cubic CaLaAuZn (F-43m), (110) surface, 5.2 Å thick film
functional: HISS+SOC
remark: doubtful: it includes the strain energy of another functional's geometry
surface energy: 0.76 J/m2

TaRh4Al5 (P4/mmm), (110) surface, 8.3 Å film
functional: SG4
remark: doubtful: it includes the strain energy of another functional's geometry
surface energy: 2.22 J/m2

Zr2ZnIn (P4/mmm), (110) surface, 8.6 Å film
functional: MS-PBEl
remark: doubtful: it includes the strain energy of another functional's geometry
surface energy: 1.42 J/m2

rhombohedral ordered Ta1.5Nb1.5Pt (R32), (10-10) surface, 10.5 Å thick film
functional: HSE03
remark: doubtful: it includes the strain energy of another functional's geometry
surface energy: 2.73 J/m2

rhombohedral Sc2InSe (R-3m), (11-20) surface, 5.4 Å thick film
functional: r²SCAN
surface energy: 1.06 J/m2

tetragonal Cu8Sn (I4/mmm), (001) surface, 5.6 Å thick film
functional: r²SCAN
surface energy: 1.44 J/m2

tetragonal TiNbRu2 (P4/mmm), (110) surface, 10.8 Å thick film
functional: HSE06
remark: doubtful: it includes the strain energy of another functional's geometry
surface energy: 2.47 J/m2

monoclinic Pb6Se5Te (C2/m), (010) surface, 13.1 Å thick film
functional: HSE06
remark: doubtful: it includes the strain energy of another functional's geometry
surface energy: 0.28 J/m2

monoclinic ordered Mg0.5Cd0.5Se (Cm), (010) surface, 4.3 Å thick film
functional: r²SCAN
surface energy: 0.39 J/m2

tetragonal InSnBi (I4mm), (100) surface, 9.0 Å thick film
functional: r2SCAN+SOC
remark: doubtful: it includes the strain energy of another functional's geometry
surface energy: 0.32 J/m2

orthorhombic MgGaNO (Pca21), (100) surface, 11.2 Å thick film
functional: LDA
remark: doubtful: it includes the strain energy of another functional's geometry
surface energy: 1.72 J/m2

Ag2TeO3 (P21/c), (001) surface, 10.8 Å film
functional: MACE-MPA-0+D3(BJ) (machine-learned potential)
surface energy: 0.60 J/m2